Ge dangling bond (backed by two Si and one Ge) with N in place of the Ge near the interface of SiO2 on relaxed Si0.5Ge0.5(001), distance from interface 1 into the Si0.5Ge0.5: 1.4 Å by r2SCAN (remark: one site in one model; one charge is only metastable; the same calculation in HSE06 missed its lab check) → transition level above valence band of Si0.5Ge0.5 (0/-1) 0.84 eV, transition level above valence band of Si0.5Ge0.5 (-1/-2) 0.89 eV